DFT results

formula; symmetry; system; method; remark; result
tetragonal Zr5RuCo4; #123; (101) surface, 9.3 Å film; HSE06; -; "near-Fermi-level density of states (DOS, window half-width ≈ 0.2 eV) 0.478 states/eV per atom; spin polarisation near the Fermi level 17.15 %; largest local spin magnetic moment μ_spin 1.812 μB"
tetragonal Hf5Fe4Al; #123; -; HSE06; -; "near-Fermi-level density of states (DOS, window half-width ≈ 0.2 eV) 0.284 states/eV per atom; largest local spin magnetic moment μ_spin 1.684 μB"
tetragonal YbFe2Ge2; #139; (100) surface, 7.7 Å film; HISS; -; "near-Fermi-level density of states (DOS, window half-width ≈ 0.2 eV) 0.283 states/eV per atom; spin polarisation near the Fermi level 8.78 %"
monoclinic Ti6C5; #12; (110) surface, 4.4 Å film; HSE06; -; near-Fermi-level density of states (DOS, window half-width ≈ 0.2 eV) 0.539 states/eV per atom
rhombohedral MgHfAs2; #166; (10-10) surface, 4.4 Å film; LDA; -; near-Fermi-level density of states (DOS, window half-width ≈ 0.2 eV) 0.356 states/eV per atom
trigonal Mo2CrRuN4; #156; (11-20) surface, 7.0 Å film; MS-B86bl; -; near-Fermi-level density of states (DOS, window half-width ≈ 0.2 eV) 0.565 states/eV per atom
tetragonal Zr2PtNi2; #127; -; PBEsol; -; "near-Fermi-level density of states (DOS, window half-width ≈ 0.2 eV) 0.694 states/eV per atom; shear modulus (VRH average) 65.39 GPa; polycrystalline Young's modulus (Hill) 175.3 GPa; elastic tensor component C11 271.9 GPa; elastic tensor component C12 143.5 GPa; elastic tensor component C13 153.8 GPa"
hexagonal Ba2Ga3Si; #187; (11-20) surface, 6.5 Å film; HSE06; -; near-Fermi-level density of states (DOS, window half-width ≈ 0.2 eV) 0.544 states/eV per atom
tetragonal BaPd2InGe; #129; (100) surface, 6.7 Å film; r²SCAN+D3(BJ)-ATM; -; near-Fermi-level density of states (DOS, window half-width ≈ 0.2 eV) 0.535 states/eV per atom
tetragonal U2SbN2; #139; (100) surface, 7.6 Å film; PBEsol+D3(BJ)-ATM; -; "near-Fermi-level density of states (DOS, window half-width ≈ 0.2 eV) 1.462 states/eV per atom; spin polarisation near the Fermi level 60.02 %; largest local spin magnetic moment μ_spin 0.846 μB"
TiNiSi2; -; (100) film, about 11 Å thick (on the ordered crystal's own axes), with Ta for the outermost Ti; r2SCAN; -; near-Fermi-level density of states (DOS, window half-width ≈ 0.2 eV) 0.601 states/eV per atom
TaVSi; Pnma; (001) surface, 15.7 Å film; LDA; -; near-Fermi-level density of states (DOS, window half-width ≈ 0.2 eV) 0.587 states/eV per atom
orthorhombic Pd3Ag4; #71; (100) surface, 4.2 Å film; PBEsol; doubtful; near-Fermi-level density of states (DOS, window half-width ≈ 0.2 eV) 0.587 states/eV per atom
NiAs-type TiSe; P63/mmc; -; HSE06; -; "near-Fermi-level density of states (DOS, window half-width ≈ 0.2 eV) 0.442 states/eV per atom; ⟨v_F⟩ 3.199 10⁵ m/s"
PtAuAg2; C2/m; -; vdW-DF3-opt2; -; "near-Fermi-level density of states (DOS, window half-width ≈ 0.2 eV) 0.385 states/eV per atom; ⟨v_F⟩ 7.949 10⁵ m/s"
Pt3Te8; R-3; (0001) surface, 10.8 Å film; r2SCAN; -; near-Fermi-level density of states (DOS, window half-width ≈ 0.2 eV) 0.406 states/eV per atom
monoclinic TaNi4Ga; #12; (010) surface, 11.7 Å film; r2SCAN; -; near-Fermi-level density of states (DOS, window half-width ≈ 0.2 eV) 0.659 states/eV per atom
Rh3Pt7; -; (100)-cut slab, about 14 Å thick ({110} on the underlying cubic axes), with Au for the outermost Pt; HSE06; -; near-Fermi-level density of states (DOS, window half-width ≈ 0.2 eV) 1.017 states/eV per atom
tetragonal BaRh2GaAs; #107; (100) surface, 8.4 Å film; PBEsol; -; near-Fermi-level density of states (DOS, window half-width ≈ 0.2 eV) 0.543 states/eV per atom
orthorhombic Hf2Zr2NbN5; #44; (010) surface, 4.5 Å film; r2SCAN; -; near-Fermi-level density of states (DOS, window half-width ≈ 0.2 eV) 0.510 states/eV per atom
tetragonal MgPd8; #139; (100) surface, 8.2 Å film; r²SCAN+SOC; -; near-Fermi-level density of states (DOS, window half-width ≈ 0.2 eV) 1.359 states/eV per atom
rhombohedral V3AgS6; #148; -; vdW-DF-cx; -; near-Fermi-level density of states (DOS, window half-width ≈ 0.2 eV) 0.556 states/eV per atom
tetragonal Pd5CuIn4; #123; (110) surface, 4.5 Å film; SOGGA; -; near-Fermi-level density of states (DOS, window half-width ≈ 0.2 eV) 0.522 states/eV per atom
monoclinic FeCo6Ga3; #11; (010) surface, 6.0 Å film; vdW-DF-cx; -; "near-Fermi-level density of states (DOS, window half-width ≈ 0.2 eV) 1.100 states/eV per atom; spin polarisation near the Fermi level -54.39 %; largest local spin magnetic moment μ_spin 2.813 μB"
rhombohedral La2BiS; #166; (10-10) surface, 7.6 Å film; r²SCAN+SOC; -; near-Fermi-level density of states (DOS, window half-width ≈ 0.2 eV) 0.745 states/eV per atom
BaMg2Au; -; (001)-cut slab, about 13 Å thick (on the ordered crystal's own axes), with Cd for the outermost Mg; HSE06; -; near-Fermi-level density of states (DOS, window half-width ≈ 0.2 eV) 0.506 states/eV per atom
rhombohedral CrTiSiN; #160; -; HSE06; -; "near-Fermi-level density of states (DOS, window half-width ≈ 0.2 eV) 0.423 states/eV per atom; spin polarisation near the Fermi level 0.76 %; largest local spin magnetic moment μ_spin 2.304 μB"
tetragonal Ta4WMn5; #123; (110) surface, 8.5 Å film; PBEsol; -; near-Fermi-level density of states (DOS, window half-width ≈ 0.2 eV) 0.999 states/eV per atom
tetragonal Ti5Sb3; #140; (101) surface, 9.6 Å film; PBEsol; -; near-Fermi-level density of states (DOS, window half-width ≈ 0.2 eV) 1.087 states/eV per atom
MgMnAu2; -; (110) film, about 9 Å thick; PBEsol; -; "near-Fermi-level density of states (DOS, window half-width ≈ 0.2 eV) 0.496 states/eV per atom; spin polarisation near the Fermi level -17.41 %; largest local spin magnetic moment μ_spin 4.088 μB"
RuIr2Co2; -; (0001)-cut slab, about 10 Å thick (on the ordered crystal's own axes), with Ag for the outermost Ir; PBEsol; -; "near-Fermi-level density of states (DOS, window half-width ≈ 0.2 eV) 1.018 states/eV per atom; spin polarisation near the Fermi level -32.85 %; largest local spin magnetic moment μ_spin 1.236 μB"
tetragonal SrPd4Bi2; #136; (100) surface, 12.3 Å film; r2SCAN; doubtful; near-Fermi-level density of states (DOS, window half-width ≈ 0.2 eV) 0.558 states/eV per atom